pristine Rh(111), band of the C-H stretch of CH bonded to two C and Rh (the lower in wavenumber of 2 such; one mode per cell) at the reacting site after the step RuCp2 → Ru(C5H5)* + C5H5*, slab model with a cell area of 1.0 nm²
functional: r²SCAN+rVV10
remark: such values missed their lab check in r2SCAN+rVV10; the product may have lower forms
harmonic wavenumber: 3102 cm-1
anharmonic wavenumber (Morse estimate): 2970 cm-1
harmonic wavenumber with D in place of H: 2287 cm-1

sinoite (disilicon dinitride oxide), vanadium dopant on a Si site, charge -2, spin 3/2, about C1 symmetry, nucleus: Si with 1 O at 1.64 Å and 3 N at 1.65 to 1.75 Å, 3.06 Å from the atom with the most spin
functional: DD-PBE0 on HSE06 geometries
remark: the isotropic part lacks core polarization
isotropic ²⁹Si hyperfine coupling a: -7.72 MHz
axial ²⁹Si hyperfine coupling b (A∥ = a + 2b): -0.54 MHz

Si(100)-(2×1):Cl with one Cl per dimer atom, etch step ClF(g) → Cl (on the site's neighbour Si and a further Si) + F (on the site's own Si), with the surface's Si-Si parted, and Si-Cl formed (the first reaction of ClF near the Si-Si dimer bond of (*Si)2(*SiCl)SiCl), lateral cell size: 1.18 nm²
functional: r²SCAN+rVV10
remark: a state is metallic, and so sensitive to the k-mesh
change in the cell's outward dipole (at the transition state, from the surface before the step): -0.22 e Å
Hirshfeld charge of the reacting Si atom (at the transition state): 0.11 e
Hirshfeld charge of the reacting F atom (at the transition state): -0.16 e
Hirshfeld charge of the reacting Cl atom (at the transition state): -0.05 e

HfS2, P-3m1 phase, with 4.17% of Hf replaced by V (6.2 × 10^20 cm^-3), neutral dopants periodically arranged in the layered bulk, cell fixed to the undoped r2SCAN+rVV10 one, spin-orbit interaction omitted
functional: r²SCAN on r²SCAN+rVV10 geometries
remark: not checked against measurements
calculated mean energy of the minority-spin impurity band in the gap (above the valence band edge): 1.27 eV
calculated bottom of the minority-spin impurity band in the gap (above the valence band edge): 1.17 eV
calculated top of the minority-spin impurity band in the gap (above the valence band edge): 1.30 eV
filling of the minority-spin impurity band in the gap: 0.0 %
share on V of the minority-spin impurity band in the gap: 67 %
share on V's neighbors of the minority-spin impurity band in the gap: 7 %

bare Ti(0001) surface, C atom (in C4MoO4; bonded to O and Mo) of reacted Mo(CO)6 (split into C4MoO4 (on Ti), C (on Ti), O (on Ti) and CO (on Ti)), at a coverage of 0.84/nm²
functional: RPBE ΔSCF on r²SCAN+rVV10 geometries
remark: not checked against measurements; other products may be lower
core-level C 1s binding-energy shift (relative to C bonded to O and Mo in gaseous hexacarbonylmolybdenum, after adding the adsorbate-free surface's work function): -3.45 eV

hydroxyl-terminated monoclinic HfO2 (-111) (terminal OH: 2.3 nm⁻², bridging OH: 2.3 nm⁻², H2O: 2.3 nm⁻²), C atom (bonded to O and 2 C; one of 2 alike) of intact adsorbed acetylacetone (enol), at a coverage of 0.76/nm²
functional: r²SCAN on r²SCAN+rVV10 geometries
remark: at best metastable, as a reacted form is lower
Bader charge of C (ground state): 0.79 e
range of the initial-state C 1s shifts over the like atoms (highest less lowest): 0.09 eV

gaseous Co(OC6H5)Cp
functional: PBE0-D3(BJ)//ωB97X-D3(BJ)
remark: a ground state's spin is unsure
energy of the doublet relative to the quartet: 32.5 kJ/mol

the aqueous cleavage of the Ga-O bond of Ga(OH)2(H2O)-OSn(OH)3 (a cluster model of an oxide of In, Ga, Zn or Sn, such as IGZO or ITO) by HF with H3O⁺, 3 further explicit waters, etchant at 1 mol/L, its parts already together, a path on which the metal first binds the new group
functional: ωB97M-V/SMD//B3LYP-D4
remark: this method missed its lab check; the change with temperature is unreliable; the metal has fewer neighbors than in many solids, so may react far more easily than its film; the metal may hold too few waters; ωB97M-V's barriers on metals are below measured ones; forms with a further bridge, which can be much lower, were left out
Gibbs energy barrier at 80 °C (largest rise from the reactants or any minimum reached first): 55.2 kJ/mol
log10 of the Eyring rate per bond in s⁻¹ (80 °C, 1 mol/L of preassociated etchant): 4.7